Computed values

- zinc cadmium tungsten oxide (ZnCdW2O6) (R32, rhombohedral), -4.5% (0001) biaxial strain: RPBE electronic density of states near the Fermi level (within about 0.2 eV) 0.479 states/eV per atom
- Pt3Ni3Si2 (Pmmm): DFT-LDA (remark: doubtful: it includes the strain energy of another functional's geometry) formation energy -0.45 eV atom⁻¹
- Co8GeN (P-42m): PBE+D2 (remark: doubtful: it includes the strain energy of another functional's geometry) formation energy 0.33 eV atom⁻¹
- R8 Si (R-3), +2% biaxial strain in the (0001) plane, other dimensions held: HSE03 computed bandgap 0.28 eV [observed: Si (Fd-3m): band gap 1.14 eV (undoped)]
- cadmium iron oxide (CdFeO2) (P4/mmm, tetragonal), under 3 GPa: DFT (PBEsol) electronic density of states near the Fermi level (within about 0.2 eV) 0.504 states/eV per atom, mean magnitude of the group velocity on the Fermi surface 3.609 10⁵ m/s, spin polarization near EF -62.44 %, maximum site-projected spin moment 2.853 Bohr magnetons
- indium gallium phosphide (InGaP2) (P3m1, trigonal), uniaxial [1-100] strain of -3%: DFT (PBE) average lateral strain 0.754 %
- Pb2ZnTe3 (P-3m1): vdW-DF-cx (remark: doubtful) electronic density of states near the Fermi level (within about 0.2 eV) 0.050 states/eV per atom
- gallium orthoniobate (C2/m, monoclinic), -0.75% (010) biaxial strain: DFT (PBEsol) strain energy per atom 1.513 meV/atom, mean biaxial stress (tension positive) -2.395 GPa
- Ge3SiO8 (P2/m, monoclinic), +2% (100) biaxial strain: DFT (PBE) average electron effective mass 0.24 m0
- cubic MoZnSr2O6: DFT (PBE) (remark: doubtful) harmonic average of the effective mass of holes over crystal directions 0.725 m0
- lanthanum scandium aluminum oxide (LaScAl2O6) (Imm2, orthorhombic), +1.5% (010) biaxial strain: DFT (PBEsol) length of lattice vector a 5.371 angstrom, cell length b 7.313 angstrom, c 5.294 angstrom, ρ_calc 5.332 g/cm3, nearest-neighbor distance averaged over all atoms 1.966 angstrom, minimum first-shell distance around Sc 2.162 angstrom
- Hf2TiVN4 (P2/m), -2.4% biaxial strain in the (001) plane, other dimensions held: DFT (PBE) nearest-neighbor distance averaged over all atoms 2.145 angstrom, minimum first-shell distance around Hf 2.189 angstrom, longest Hf–X distance (X = first-shell neighbor) 2.197 angstrom